First-principles data

With ωB97X-D3(BJ), we obtain for the transition state of the gas-phase abstraction Ir(cod)Cp + OH → Ir(cyclo[CH2CH2CHCHCH2CHCHCH])Cp + H2O (doublet path; cod: 1,5-cyclooctadiene) a length of the breaking C–H bond of 1.18 Å, a Mayer bond order of the breaking C–H bond of 0.74, a forming O–H bond length of 1.43 Å and a Mayer's bond order for the nascent oxygen-hydrogen bond of 0.28. Calculations on the gas-phase abstraction Ru(EtCp)2 + F → Ru(cyclo[C(CHCH3)CHCHCHCH])(EtCp) + HF with ωB97X-D3(BJ) yield a reacting C-H bond length in reactant 1 of 1.10 Å, a Mayer bond index for the C-H bond that reacts in the first reactant of 0.94, a Hirshfeld stockholder charge of the first reactant's ruthenium atom of 0.30 e and a Hirshfeld charge q(C) at the first reactant's reaction site of -0.07 e.